Simulation summary

Crystal; System; Theory; Remark; Relative energy of the intermediate still holding the byproduct (separated reactants = 0) [eV]
amorphous SiO2 with 4.1 OH per nm²; "reaction [C2H2N3]* + HfCp(NMe2)3 → NMe2* + [C2H2N3]Hf(C5H5)(NMe2)2 (HfCp(NMe2)3 = (cyclopentadienyl)tris(dimethylamido)hafnium) at a full inhibitor layer of 1,2,4-triazole (bound by triazole + OH* → C2H2N3* + H2O; 3.4 per nm²), 1.45 nm² cell"; rev-vdW-DF2//r²SCAN+rVV10; "not checked against measurements; one patch of a glass that a learned potential made; the by-product is still bonded; the slab has a lower form"; -0.89